First-principles data

| Crystal | Space group | Case | Method | Result |
|---|---|---|---|---|
| MgCu2In2S5 | Cm, no. 8 | - | HSE03 | computed VBM–CBM gap 1.09 eV |
| SiP | P-3m1 | - | r2SCAN+D3(BJ) | energy per atom referenced to the R-3m structure 4.86 meV/atom |
| ZrZnAl2 | P4/mmm, no. 123 | at the lattice parameters of ZrAuAl2 | PET-OMAD-S (machine-learned potential) | lowest optical-branch frequency at the BZ center (negative for an imaginary mode) 140.0 cm-1 |
| Be2Zn2STe3 | Pmm2, no. 25 | - | r2SCAN | electron effective mass m* 0.33 mₑ |